First-principles data

compound, space group, functional, result
VNi2Pd6, C2/m, r2SCAN meta-GGA, site moments (V) -1.35 μB; site moments (Ni) 0.84 μB
rhombohedral IrCo₃Zr₂, R3̄m, r2SCAN meta-GGA, site moments (Zr) -0.22 μB; site moments (Co) 1.66 μB
monoclinic VAgNaBr₆, C2, r2SCAN+U+rVV10, site moments (Ag) -0.30 μB; site moments (V) 1.81 μB
orthorhombic PtNiMnTa, Pmmm, r2SCAN meta-GGA, site moments (Ta) -0.58 μB; site moments (Mn) 2.81 μB